Simulation summary

| Compound | Symmetry | Case | Theory | Shear elastic modulus [GPa] | Young's modulus [GPa] |
|---|---|---|---|---|---|
| Ti₂CuAlB₅ | Cmcm | non-spin-polarized | r²SCAN | 192 | 447 |
| BaPd(SeO₃)₂ | C2/c | - | r²SCAN+rVV10 | 13 | 36 |